Calculations on an O atom (bonded to 1 Ga and 2 Zn; 3.30 Å from the defect) at interstitial H (charge -1; as H on metal; nearest metals Ga at 1.7 Å, Zn at 2.2 Å, In at 2.2 Å, Zn at 2.8 Å and In at 3.1 Å) in amorphous oxide with a metal composition of In:Ga:Zn = 1:1:2 with r²SCAN (remark: not checked against measurements; a learned potential made the glass; usually not the lowest form at this charge; without the cell's charged background, about 0.2 eV higher per unit of positive charge; with the core hole its sign may differ) yield an initial-state ΔBE(O 1s) vs. the O mean in the defect-free film of -0.25 eV and an initial-state O 1s core-level shift (CLS) from the same atom's binding energy in the pristine structure of -0.01 eV.